First-principles data

La13Sm3Mg4Cu4 in R3m
functional: r2SCAN
remark: 4f moments left out
total magnetic moment per atom: 0.00 μB/atom

CoSbO4 in I4_1md
functional: HSE06
total magnetic moment per atom: 0.00 μB/atom

LiGeBO4 in I-4
functional: HSE06
total magnetic moment per atom: 0.00 μB/atom

BaAg4Te3 in Cmcm
functional: r²SCAN+rVV10
total magnetic moment per atom: 0.00 μB/atom